We ran r2SCAN with semicore states on an In atom (bonded to 7 O at 2.14 to 2.46 Å) in a-InGaZnO$_4$ cooled at a rate of 3 × 10¹² K/s (no defects, quench #7) (remark: such values missed their lab check, which had only other elements; a learned potential made the glass) and found that its ¹¹⁵In quadrupolar coupling constant C_Q is -136 MHz.

We ran LAK on r2SCAN geometries on an In atom (bonded to 5 O; 2.63 Å from the defect) at interstitial H (charge +1; as a hydroxyl; nearest metals In at 2.6 Å, In at 2.6 Å, In at 2.7 Å, Ga at 2.8 Å and In at 3.0 Å) in a-InGaZnO (In:Ga:Zn = 4:2:3) (remark: such values missed their lab check, which had only other elements; a learned potential made the glass; the sign means little, as η is near 1) and found that its ¹¹⁵In quadrupolar coupling constant C_Q is 230 MHz.

We ran LAK on r2SCAN geometries on an In atom (bonded to 5 O; 3.59 Å from the defect) at an O vacancy holding two H (charge +2; as one H on metal and a hydroxyl; the missing O was bonded to 4 In; nearest metals In at 2.1 Å, In at 2.2 Å, In at 2.3 Å, In at 2.7 Å and In at 3.6 Å) in amorphous In-Ga-Zn oxide (In:Ga:Zn = 4:1:1) (remark: such values missed their lab check, which had only other elements; a learned potential made the glass; includes a lasting rearrangement of the glass) and found that its ¹¹⁵In quadrupolar coupling constant C_Q is 202 MHz.

We ran LAK on r2SCAN geometries on an In atom (bonded to 6 O; 3.63 Å from the defect) at interstitial H (charge -1; as H on metal; nearest metals Ga at 1.7 Å, In at 1.9 Å, Zn at 2.2 Å, Ga at 3.0 Å and In at 3.4 Å) in amorphous In-Ga-Zn oxide (In:Ga:Zn = 3:1:2) (remark: such values missed their lab check, which had only other elements; a learned potential made the glass; the structure isn't a minimum in HSE06; usually not the lowest form at this charge) and found that its ¹¹⁵In quadrupolar coupling constant C_Q is 162 MHz.

When an In atom (with a share of the trapped electrons; neighbours O at 2.10, 2.29 and 2.31 Å; nearest metal In at 3.26 Å; 1.68 Å from the defect) at an O vacancy holding one H (charge -1; as H on metal; the missing O was bonded to 1 In, 1 Ga and 1 Zn; nearest metals In at 1.7 Å, In at 2.0 Å, In at 2.3 Å, Zn at 2.3 Å and Zn at 3.7 Å) in a-InGaZnO (In:Ga:Zn = 5:1:6) is calculated with HSE06 on r2SCAN geometries (remark: such values missed their lab check, which had only other elements; a learned potential made the glass; the structure isn't a minimum in HSE06; metals trap two of the electrons, and in HSE06 such forms are almost never as stable as charge +1), the ¹¹⁵In quadrupolar coupling constant C_Q is -275 MHz and the asymmetry parameter η of the electric field gradient tensor is 0.75.

We ran LAK on r2SCAN geometries on an In atom (neighbours O at 2.08, 2.11, 2.14, 2.14 and 2.20 Å; nearest metal In at 3.15 Å; 2.43 Å from the defect) at an O vacancy (charge +2; the missing O was bonded to 4 In; nearest metals In at 2.3 Å, In at 2.4 Å, In at 2.4 Å, In at 2.8 Å and In at 3.4 Å) in a-InGaZnO (In:Ga:Zn = 10:1:1) (remark: such values missed their lab check, which had only other elements; a learned potential made the glass) and found that its ¹¹⁵In quadrupolar coupling constant C_Q is 146 MHz and its asymmetry parameter η of the electric field gradient tensor is 0.32.